Relaxed structures from a DFT study of Cr on Si's site at the Si core of the 90° Shockley partial in SiC (F-43m)

They can include metastable forms and reference structures, such as a clean host or a free molecule. Learned potentials proposed many of the starting structures, and made any amorphous part.

The defect in the dipole's cell (C288CrSi287, charge +3, net moment 3 μB), relaxed in r2SCAN:
576
Lattice="15.0888 -15.1411 0.0158 16.9147 15.1411 -0.0209 0 0 12.3218" pbc="T T T"
C 8.439 -7.89 0.016
C 13.822 -7.879 0.008
Si 15.608 -7.257 0.008
Si 20.912 -7.258 0.007
C 15.637 -5.362 0.01
C 20.927 -5.387 0.012
Si 22.7 -4.784 0.028
Si 6.589 -4.725 0.01
Si 17.429 -4.74 0.008
C 22.75 -2.901 0.028
C 27.848 -2.91 0.007
C 6.513 -2.826 0.003
C 17.526 -2.848 0.007
Si 8.294 -2.183 0.011
Si 14 -2.201 0.001
C 7.829 -0.335 0.03
C 14.226 -0.304 0.007
Si 16.087 0.336 -0.003
C 16.272 2.217 0.005
C 27.277 2.159 0.002
C 11.092 2.376 0.022
Si 18.087 2.845 0
Si 12.846 2.937 0.026
C 18.154 4.733 0.004
C 23.55 4.675 0.029
C 12.876 4.785 0.016
Si 19.953 5.349 0.007
Si 25.353 5.32 0.004
Si 9.353 5.41 0.002
Si 14.642 5.397 0.011
C 19.965 7.247 0.002
C 9.345 7.253 0.008
C 14.64 7.266 0.01
Si 11.109 7.87 0.027
Si 16.405 7.895 0.002
Si 21.753 7.872 0.006
C 16.365 9.779 -0.004
C 21.725 9.777 -0.006
Si 12.829 10.365 0.008
Si 18.127 10.407 -0.01
Si 10.917 0.565 0.14
Si 23.548 2.749 0.066
C 11.083 9.725 0.052
Si 24.522 -2.32 0.172
C 25.058 -0.497 0.605
C 26.594 -0.489 1.313
Si 8.691 0.54 1.329
C 13.067 -12.933 1.539
Si 14.827 -12.295 1.539
C 14.748 -10.405 1.544
C 20.047 -10.376 1.532
Si 11.133 -9.806 1.55
Si 16.514 -9.773 1.542
C 11.126 -7.881 1.547
C 16.494 -7.887 1.546
C 21.783 -7.885 1.546
Si 12.925 -7.253 1.548
Si 18.266 -7.258 1.546
C 18.29 -5.376 1.548
C 7.543 -5.313 1.546
C 12.95 -5.341 1.548
Si 9.354 -4.686 1.527
Si 14.761 -4.73 1.549
C 20.143 -2.874 1.545
C 3.823 -2.824 1.547
C 14.85 -2.829 1.547
C 9.393 -2.749 1.489
Si 11.292 -2.169 1.539
Si 16.681 -2.209 1.543
C 22.166 -0.385 1.492
C 5.337 -0.272 1.549
C 16.905 -0.32 1.531
Si 3.469 0.345 1.526
Si 18.754 0.31 1.502
Si 30.186 0.315 1.499
C 3.281 2.225 1.521
C 18.955 2.196 1.533
C 8.465 2.342 1.511
Si 26.275 2.723 1.55
Si 20.798 2.799 1.536
Si 4.997 2.906 1.496
C 15.496 4.742 1.549
C 20.846 4.703 1.544
C 26.247 4.663 1.538
Si 6.706 5.405 1.516
Si 17.281 5.371 1.545
C 22.665 7.242 1.548
C 17.291 7.26 1.543
Si 19.071 7.886 1.54
C 19.039 9.783 1.533
Si 15.465 10.401 1.536
Si 20.815 10.415 1.532
C 15.376 12.286 1.52
Si 17.114 12.93 1.514
C 16.915 14.823 1.495
Si 7.541 -7.251 1.559
Si 23.549 -7.282 1.559
C 23.542 -5.44 1.565
Si 20.066 -4.757 1.551
Si 25.291 -4.828 1.63
Si 21.921 -2.274 1.557
Si 26.965 -2.324 1.554
Si 5.596 -2.17 1.552
C 11.653 -0.284 1.599
Si 13.46 0.355 1.572
C 13.643 2.231 1.556
Si 15.433 2.861 1.552
Si 10.218 2.98 1.558
C 10.228 4.811 1.554
Si 22.655 5.317 1.568
Si 11.999 5.404 1.558
C 11.992 7.256 1.564
Si 13.753 7.886 1.552
C 13.716 9.758 1.551
C 25.262 -2.988 1.718
C 24.387 2.104 1.657
Si 23.919 0.231 1.87
C 9.039 -0.271 2.973
C 29.292 -0.332 3.002
Si 21.336 0.265 3.02
Si 27.408 0.267 2.958
Si 7.589 2.977 3.041
C 15.73 -12.926 3.08
Si 17.473 -12.282 3.08
C 12.056 -10.418 3.087
C 17.406 -10.404 3.084
Si 13.839 -9.781 3.085
Si 19.156 -9.762 3.082
C 8.441 -7.892 3.096
C 13.821 -7.881 3.088
C 19.138 -7.894 3.087
Si 15.608 -7.257 3.087
Si 20.898 -7.272 3.088
Si 10.232 -7.242 3.089
C 15.636 -5.363 3.088
C 20.903 -5.419 3.091
C 10.248 -5.308 3.083
Si 22.668 -4.841 3.098
Si 6.643 -4.667 3.089
Si 12.068 -4.707 3.094
Si 17.427 -4.741 3.088
C 22.672 -3.018 3.093
C 17.519 -2.851 3.085
C 27.851 -2.897 3.101
C 12.139 -2.795 3.103
C 6.638 -2.686 3.08
Si 2.865 -2.208 3.076
Si 14.002 -2.195 3.097
Si 19.318 -2.229 3.082
Si 8.559 -2.137 3.053
C 2.641 -0.311 3.06
C 14.245 -0.305 3.113
C 19.532 -0.34 3.059
Si 0.827 0.325 3.055
Si 16.084 0.329 3.089
Si 10.844 0.383 3.142
Si 5.929 0.505 3.119
C 16.278 2.212 3.086
C 21.657 2.152 3.098
C 27.253 2.165 3.062
C 5.848 2.336 3.06
C 11.017 2.253 3.087
Si 18.089 2.84 3.079
Si 29.042 2.821 3.055
Si 12.8 2.876 3.095
C 12.849 4.746 3.094
C 18.158 4.732 3.082
C 23.547 4.675 3.128
C 7.586 4.81 3.061
Si 25.354 5.317 3.086
Si 9.348 5.42 3.088
Si 14.626 5.375 3.09
Si 19.959 5.352 3.084
C 9.341 7.262 3.092
C 14.63 7.251 3.089
C 19.975 7.258 3.08
Si 11.11 7.862 3.109
Si 16.399 7.886 3.083
Si 21.769 7.89 3.084
C 11.091 9.708 3.134
C 16.36 9.772 3.076
C 21.758 9.818 3.072
Si 12.828 10.367 3.096
Si 18.123 10.403 3.07
C 18.029 12.295 3.057
Si 14.468 12.921 3.051
Si 23.537 2.751 3.186
Si 24.354 -2.344 3.27
C 23.839 -0.512 3.734
C 22.298 -0.504 4.408
Si 8.173 0.549 4.361
C 26.738 -0.377 4.544
C 13.051 -12.935 4.618
Si 14.819 -12.298 4.622
C 14.743 -10.408 4.627
C 20.044 -10.373 4.632
Si 11.152 -9.783 4.631
Si 16.511 -9.775 4.628
C 11.137 -7.869 4.63
C 16.491 -7.889 4.63
C 21.782 -7.877 4.631
Si 18.263 -7.262 4.63
Si 23.548 -7.271 4.646
Si 7.54 -7.25 4.636
Si 12.931 -7.248 4.63
C 18.284 -5.382 4.631
C 7.543 -5.313 4.63
C 12.958 -5.342 4.632
Si 20.059 -4.772 4.631
Si 9.35 -4.678 4.633
Si 14.766 -4.731 4.631
C 20.128 -2.898 4.626
C 3.811 -2.835 4.612
C 14.861 -2.836 4.633
C 9.382 -2.737 4.639
Si 21.902 -2.33 4.615
Si 26.96 -2.267 4.631
Si 5.58 -2.181 4.608
Si 16.685 -2.209 4.627
C 5.222 -0.295 4.617
C 16.912 -0.321 4.623
Si 3.422 0.345 4.609
Si 18.733 0.313 4.606
Si 30.159 0.313 4.562
C 3.273 2.227 4.608
C 13.631 2.227 4.634
C 18.945 2.201 4.62
C 8.442 2.338 4.577
Si 20.778 2.814 4.623
Si 26.346 2.804 4.635
Si 4.989 2.91 4.626
Si 10.205 2.931 4.62
Si 15.428 2.855 4.625
C 15.493 4.737 4.627
C 20.839 4.714 4.628
C 26.284 4.708 4.621
C 10.219 4.78 4.624
Si 22.649 5.33 4.649
Si 6.703 5.414 4.611
Si 11.99 5.389 4.636
Si 17.279 5.367 4.623
C 11.988 7.245 4.645
C 22.663 7.249 4.629
C 17.289 7.255 4.621
Si 13.751 7.877 4.631
Si 19.07 7.881 4.619
C 13.716 9.748 4.629
C 19.036 9.777 4.61
Si 15.462 10.4 4.614
Si 20.812 10.408 4.609
C 15.371 12.289 4.597
Si 17.109 12.93 4.593
C 16.902 14.824 4.57
C 23.544 -5.423 4.65
Si 25.301 -4.816 4.688
C 25.277 -2.968 4.741
Si 11.269 -2.16 4.666
C 11.535 -0.265 4.726
Si 13.418 0.353 4.662
C 24.563 2.14 4.74
Si 24.99 0.259 4.952
C 7.81 -0.28 5.961
Si 21.51 0.256 6.05
Si 8.301 -2.143 6.106
C 19.62 -0.343 6.106
C 29.371 -0.336 6.12
Si 0.821 0.324 6.145
Si 27.572 0.265 6.078
Si 6.04 0.355 6.147
C 5.893 2.242 6.138
C 21.69 2.153 6.139
Si 7.593 2.957 6.132
C 7.587 4.798 6.142
Si 18.124 10.404 6.149
C 18.03 12.296 6.135
Si 14.473 12.911 6.139
C 15.73 -12.928 6.164
Si 17.477 -12.287 6.172
C 12.06 -10.412 6.171
C 17.409 -10.404 6.17
Si 13.841 -9.778 6.17
Si 19.162 -9.758 6.176
C 8.441 -7.889 6.176
C 13.822 -7.879 6.171
C 19.146 -7.884 6.173
Si 15.608 -7.256 6.171
Si 20.912 -7.259 6.177
Si 10.233 -7.242 6.172
C 15.637 -5.361 6.173
C 20.927 -5.387 6.176
C 10.253 -5.313 6.169
Si 22.699 -4.784 6.19
Si 6.593 -4.718 6.166
Si 12.073 -4.713 6.175
Si 17.429 -4.739 6.171
C 22.749 -2.901 6.188
C 27.847 -2.91 6.167
C 6.52 -2.819 6.153
C 12.157 -2.808 6.186
C 17.525 -2.847 6.168
Si 2.869 -2.212 6.156
Si 14.011 -2.2 6.176
Si 19.331 -2.226 6.158
C 2.649 -0.317 6.16
C 14.265 -0.31 6.175
Si 16.086 0.328 6.158
C 16.276 2.212 6.164
C 27.277 2.159 6.164
C 11.062 2.34 6.172
Si 23.548 2.75 6.226
Si 18.086 2.843 6.158
Si 29.052 2.83 6.152
Si 12.826 2.91 6.169
C 18.154 4.731 6.164
C 23.551 4.675 6.189
C 12.865 4.769 6.175
Si 19.953 5.348 6.166
Si 25.354 5.321 6.164
Si 9.348 5.411 6.159
Si 14.634 5.387 6.168
C 19.965 7.247 6.162
C 9.343 7.254 6.165
C 14.635 7.259 6.17
Si 11.107 7.869 6.186
Si 16.402 7.89 6.161
Si 21.754 7.873 6.165
C 11.082 9.725 6.212
C 16.361 9.775 6.155
C 21.727 9.778 6.152
Si 12.828 10.365 6.167
Si 24.522 -2.319 6.333
Si 10.863 0.507 6.325
C 25.058 -0.497 6.766
Si 8.7 0.514 7.392
C 26.594 -0.49 7.474
C 8.479 2.344 7.636
C 13.067 -12.934 7.703
Si 14.827 -12.296 7.707
C 14.747 -10.406 7.708
C 20.057 -10.401 7.709
Si 11.132 -9.806 7.713
Si 16.514 -9.774 7.71
C 11.126 -7.881 7.713
C 16.494 -7.887 7.71
C 21.785 -7.897 7.716
Si 12.926 -7.254 7.713
Si 18.266 -7.258 7.712
Si 23.549 -7.286 7.721
Si 7.54 -7.25 7.716
C 18.29 -5.375 7.711
C 23.542 -5.443 7.726
C 7.537 -5.313 7.706
C 12.953 -5.344 7.718
Si 20.066 -4.758 7.714
Si 9.34 -4.654 7.69
Si 14.764 -4.731 7.715
C 20.143 -2.873 7.706
C 3.803 -2.84 7.699
C 14.858 -2.831 7.721
C 9.352 -2.67 7.662
Si 21.921 -2.274 7.718
Si 26.965 -2.324 7.715
Si 5.569 -2.199 7.697
Si 11.286 -2.156 7.718
Si 16.688 -2.208 7.708
C 22.166 -0.385 7.652
C 5.329 -0.305 7.712
C 16.92 -0.319 7.693
Si 3.49 0.33 7.705
Si 18.76 0.31 7.663
Si 30.185 0.314 7.664
Si 13.507 0.354 7.723
C 3.296 2.215 7.691
C 13.652 2.235 7.71
C 18.958 2.196 7.693
Si 26.275 2.723 7.711
Si 20.799 2.799 7.696
Si 5.028 2.868 7.691
Si 15.441 2.864 7.703
Si 10.207 2.994 7.679
C 15.498 4.743 7.708
C 20.846 4.702 7.704
C 26.247 4.664 7.699
C 10.23 4.822 7.707
Si 22.656 5.317 7.727
Si 6.714 5.387 7.698
Si 11.999 5.411 7.709
Si 17.282 5.371 7.703
C 22.664 7.24 7.708
C 11.993 7.261 7.722
C 17.289 7.258 7.702
Si 13.753 7.888 7.71
Si 19.068 7.881 7.7
C 13.716 9.759 7.71
C 19.031 9.776 7.692
Si 15.464 10.401 7.696
Si 20.805 10.402 7.689
C 15.375 12.285 7.681
Si 17.113 12.928 7.676
C 16.912 14.821 7.666
Si 25.291 -4.829 7.79
C 11.715 -0.286 7.771
C 24.387 2.104 7.817
C 25.262 -2.989 7.878
Si 23.919 0.231 8.03
C 8.16 -0.229 9.064
Si 27.407 0.267 9.12
C 15.738 -12.929 9.243
Si 17.486 -12.292 9.245
C 12.056 -10.42 9.248
C 17.41 -10.41 9.247
Si 13.838 -9.783 9.247
Si 19.163 -9.774 9.246
C 13.822 -7.884 9.25
C 19.14 -7.901 9.25
Si 15.608 -7.259 9.25
Si 10.227 -7.236 9.249
C 10.238 -5.287 9.242
Si 6.604 -4.705 9.245
C 6.55 -2.788 9.233
C 17.524 -2.85 9.248
Si 2.866 -2.214 9.238
Si 19.321 -2.228 9.244
Si 8.35 -2.12 9.185
C 2.656 -0.321 9.23
C 19.536 -0.339 9.223
C 29.29 -0.333 9.165
Si 0.842 0.321 9.222
Si 21.339 0.266 9.183
Si 6.197 0.381 9.224
Si 11.051 0.539 9.233
C 5.933 2.238 9.223
C 16.283 2.217 9.245
C 27.252 2.164 9.223
C 11.057 2.342 9.233
Si 18.096 2.842 9.237
Si 29.041 2.819 9.217
Si 7.654 2.89 9.224
Si 12.843 2.929 9.234
C 18.158 4.732 9.242
C 7.61 4.761 9.236
Si 19.957 5.348 9.244
Si 25.353 5.318 9.246
Si 9.352 5.415 9.249
Si 14.639 5.392 9.246
C 19.968 7.249 9.24
C 14.635 7.261 9.249
Si 16.402 7.891 9.243
Si 21.758 7.876 9.244
C 16.361 9.775 9.237
C 21.734 9.788 9.231
Si 18.122 10.402 9.231
C 18.029 12.293 9.219
Si 14.468 12.92 9.213
C 8.438 -7.89 9.256
Si 20.9 -7.28 9.252
C 15.639 -5.365 9.252
C 20.904 -5.423 9.254
Si 22.669 -4.844 9.259
Si 12.066 -4.707 9.257
Si 17.429 -4.741 9.25
C 22.672 -3.02 9.254
C 27.851 -2.897 9.262
C 12.131 -2.791 9.272
Si 14.005 -2.196 9.264
C 14.271 -0.3 9.277
Si 16.115 0.334 9.251
C 21.658 2.152 9.259
Si 23.537 2.751 9.347
C 23.547 4.675 9.289
C 12.864 4.779 9.251
C 9.343 7.259 9.253
Si 11.111 7.863 9.269
C 11.092 9.709 9.294
Si 12.829 10.368 9.257
Si 24.354 -2.345 9.431
C 23.84 -0.513 9.895
C 22.299 -0.504 10.569
C 26.737 -0.378 10.705
C 5.337 -0.302 10.743
Si 3.504 0.33 10.75
Si 30.162 0.312 10.723
C 16.905 14.823 10.73
C 13.052 -12.937 10.778
Si 14.821 -12.3 10.78
C 14.743 -10.409 10.787
C 20.059 -10.398 10.782
Si 11.151 -9.784 10.789
Si 16.511 -9.777 10.785
C 11.136 -7.868 10.786
C 16.491 -7.89 10.789
C 21.787 -7.891 10.792
Si 7.536 -7.255 10.798
Si 18.262 -7.263 10.787
Si 23.55 -7.276 10.807
Si 12.931 -7.25 10.789
C 18.285 -5.382 10.791
C 23.545 -5.426 10.812
C 7.528 -5.32 10.789
C 12.959 -5.344 10.789
Si 20.06 -4.771 10.79
Si 25.301 -4.818 10.849
Si 9.324 -4.67 10.783
Si 14.768 -4.733 10.791
C 20.129 -2.897 10.787
C 3.807 -2.841 10.778
C 14.864 -2.836 10.793
C 9.314 -2.678 10.773
Si 21.904 -2.331 10.777
Si 26.96 -2.268 10.792
Si 5.573 -2.196 10.772
Si 11.213 -2.18 10.8
Si 16.69 -2.209 10.789
C 11.341 -0.257 10.837
C 16.918 -0.319 10.79
Si 18.74 0.314 10.77
Si 13.516 0.419 10.798
C 3.303 2.216 10.762
C 18.945 2.201 10.783
C 8.523 2.261 10.773
C 13.64 2.265 10.79
Si 20.779 2.814 10.785
Si 26.345 2.804 10.796
Si 5.033 2.87 10.757
Si 15.451 2.875 10.785
Si 10.22 2.963 10.796
C 20.838 4.713 10.789
C 26.282 4.709 10.781
C 10.236 4.803 10.787
C 15.499 4.75 10.788
Si 22.648 5.327 10.81
Si 6.717 5.39 10.766
Si 12.002 5.405 10.799
Si 17.286 5.372 10.784
C 22.659 7.245 10.79
C 11.994 7.256 10.807
C 17.29 7.259 10.783
Si 13.755 7.885 10.792
Si 19.07 7.88 10.78
C 13.719 9.753 10.791
C 19.033 9.776 10.772
Si 15.465 10.403 10.776
Si 20.807 10.402 10.77
C 15.374 12.29 10.76
Si 17.113 12.93 10.755
C 25.277 -2.97 10.903
Cr 8.944 0.273 10.852
C 24.562 2.14 10.902
Si 24.99 0.259 11.114
Si 21.511 0.256 12.212
Si 27.572 0.265 12.238
C 15.734 -12.928 12.317
Si 17.481 -12.289 12.312
C 12.059 -10.412 12.33
C 17.411 -10.405 12.322
Si 13.84 -9.778 12.329
Si 19.163 -9.758 12.315
C 19.146 -7.884 12.325
Si 10.232 -7.245 12.324
C 10.249 -5.313 12.311
Si 12.069 -4.714 12.323
C 12.143 -2.798 12.315
Si 2.879 -2.209 12.319
Si 19.332 -2.226 12.319
C 2.676 -0.314 12.299
C 19.621 -0.343 12.269
C 29.371 -0.336 12.279
Si 0.836 0.323 12.295
Si 6.089 0.378 12.286
C 5.91 2.248 12.303
C 21.689 2.153 12.301
Si 29.052 2.83 12.31
Si 7.625 2.925 12.275
C 7.599 4.78 12.304
C 18.037 12.3 12.3
Si 14.473 12.912 12.3
